DFT results

- monoclinic SrSi(PO4)2 (No. 12): r2SCAN meta-GGA splitting of the top two valence bands 0.16 eV
- tetragonal Na2TaPN4 (No. 82): r2SCAN meta-GGA splitting of the top two valence bands 0.00 eV
- monoclinic K3NaHf2S6 (No. 12): r2SCAN meta-GGA splitting of the top two valence bands 0.00 eV
- orthorhombic TlZnP3O9 (No. 57): r2SCAN meta-GGA splitting of the top two valence bands 0.00 eV
- monoclinic PbP7 (No. 14): r2SCAN meta-GGA splitting of the top two valence bands 0.00 eV
- monoclinic GaBrCl (No. 12): r2SCAN+rVV10 splitting of the top two valence bands 0.16 eV
- cubic Mg6SiO8 (No. 225): r2SCAN meta-GGA splitting of the top two valence bands 0.00 eV
- monoclinic C11H11NO4 (No. 4): r2SCAN+rVV10 splitting of the top two valence bands 0.04 eV